Calculated properties

Calculations on substitutional N on the O site in amorphous Ga-Zn-O (Ga:Zn = 5:1) (avg. of 4 sites, 2 Ga + 1 Zn around the substituted O position) with HSE06 (remark: a learned potential made the glass; not checked against measurements, and a related check on crystals missed) yield a reaction energy of filling the O vacancy (negative if favourable) (from ½N2, charge 0 when empty and -1 when filled, Fermi level at the conduction band minimum) of -0.26 eV.